Calculated properties

SiF on Si-terminated C54 TiSi$_{2}$(111) with 17.6 preadsorbed Si atoms per nm², 1.36 nm² surface supercell by r²SCAN+rVV10//rev-vdW-DF2 (remark: the same calculation in rev-vdW-DF2 missed its lab check on clean surfaces; the surface itself rearranges; the layer rearranges into a lower form than its reference; the layer has a lower arrangement that the search missed; the search may have missed a lower arrangement of the layer) => energy of formation from HF(g), SiH$_{4}$(g) and H$_{2}$(g) -1.65 eV
polar orthorhombic ZrO$_{2}$ (space group 29) with cation-site Cd at 3.12% and compensating O vacancies on 1.56% of the O sublattice, zero pressure, single Zr$_{31}$CdO$_{63}$ SQS realization, uniform (no nucleation or domain walls) switching through the tetragonal phase by r²SCAN+rVV10 (remark: this method missed its lab check; real films switch at far lower fields) => theoretical intrinsic coercivity from the steepest slope of the polarization-reversal path, forward 8.7 MV/cm, backward-switching intrinsic E$_{c}$, from the steepest gradient of the energy–polarization path 6.8 MV/cm
electron ionization of gaseous W(CO)$_{2}$(NO) with neutral loss of W(CO)$_{2}$ to leave NO⁺ and 2 free electrons by CCSD(T)//ωB97X-D3(BJ) (remark: not checked against measurements; some of this molecule's thresholds have a large triples correction) => thermochemical reaction threshold ΔE(0 K) 12.51 eV
Si(100)-2×1:H, with a single H on every dimer atom, reaction [C4H9O3P]H* + MoCl5 → [C4H9O3P]MoCl4* + HCl at a full inhibitor layer of butylphosphonic acid (bound by BuPO3H2 + H* → PC4H10O3* + H2; 5.1 per nm²), in-plane cell area 1.18 nm², pressure of the gas 10 Pa by transition-state theory on r²SCAN+rVV10 (remark: not checked against measurements; from a constrained structure, not a true saddle; its electronic state is in doubt; the true top may be higher; with estimated vibrations) => Arrhenius activation energy E$_{a}$ with the adsorbed state as initial state, T = 400 °C 2.16 eV, log₁₀ of the Arrhenius prefactor for the surface reaction starting from the adsorbed state, in s⁻¹, at 400 °C 12.7, log10 k$_{fwd}$ (k$_{fwd}$ in s⁻¹, adsorbed reactant) at 400 °C -3.4, log10 of the reactive sticking coefficient at 400 °C -15.5
bare WC(0001), ending in W, etch step CCl4(g) → CCl3 (on 3 W) + Cl (on 3 W) (CCl4 breaking its C-Cl bond), 0.88 nm² cell by r²SCAN+rVV10 (remark: not checked against measurements; no saddle was found; the barrier from the intact adsorbed state is unknown) => forward activation energy, relative to the initial state (IS) 0.00 eV
amorphous InGaZnO4 (cooled at 270 K/ps), Ga atom (neighbours O at 1.84, 1.86, 2.09 and 2.16 Å; H at 1.66 Å; nearest metal In at 3.03 Å; 1.66 Å from the defect) at an O vacancy holding one H (charge +1; as H on metal; the missing O was bonded to 2 In and 1 Ga; nearest metals Ga at 1.9 Å, In at 2.3 Å, In at 2.6 Å, Zn at 2.8 Å and In at 3.1 Å) by HSE06 ΔSCF on r²SCAN geometries (remark: not checked against measurements; a learned potential made the glass; without the cell's charged background, about 0.2 eV higher per unit of positive charge) => gallium 2p core-level binding energy minus its mean value in the film without defects 0.59 eV
fourth transition state in the aqueous cleavage of the Si-N bond of SiF3-N(SiH3)2 (a cluster model of silicon nitride) by HF with acetic acid, 3 further explicit waters, etchant at 1 mol/L, its parts already together, associative path; at this point: H transfer by ωB97M-V/SMD//B3LYP-D4 => Wiberg bond index (WBI) for the Si-N bond to the departing group 0.41, intrinsic atomic orbital partial charge on the central silicon atom 1.96 e, partial charge on the leaving nitrogen from intrinsic atomic orbital analysis -1.09 e
tetragonal (P42/nmc) ZrO2 with N on 3.12% of the anion sites and F on 3.12% of the anion sites, unstrained Zr$_{32}$O$_{60}$N$_{2}$F$_{2}$ supercell by r²SCAN+rVV10 (remark: this method missed its lab check) => average low-frequency dielectric constant at constant strain 54.8, minimum principal static dielectric constant (clamped, constant strain) 19.2, intermediate principal low-frequency dielectric constant at constant strain, ionic plus electronic 63.1, largest principal static dielectric constant at fixed strain 82.3